Computed values

## Si diffusion along the Σ3 (111)[1-10] symmetric tilt grain boundary in fcc Ir
PBEsol results
remark: the same calculation in r2SCAN missed its lab check
E_a along [1-10], with any defect formation energy included: 3.28 eV
E_a along [11-2], with any defect formation energy included: 3.28 eV
minimum activation energy over directions, referenced to bulk diffusion: -0.33 eV
lowest grain-boundary diffusion activation energy relative to bulk, including the segregation energy: -0.46 eV

## dissociation of adsorbed CH3CH2OH into adsorbed CH2CH2OH and H on CH2CHCH2-precovered Ru(0001) (2.9 CH2CHCH2 per nm²), 1.02 nm² cell
harmonic transition-state theory on r2SCAN+rVV10//rev-vdW-DF2 results
remark: the same calculation in rev-vdW-DF2 missed its lab check on clean surfaces' barriers
200 °C forward rate constant, log10(k/s⁻¹): 4.7
300 °C forward rate constant, log10(k/s⁻¹): 5.9
400 °C forward rate constant, log10(k/s⁻¹): 6.7
log10(k_rev/s⁻¹) at 300 °C, per site at unit coverages: 3.2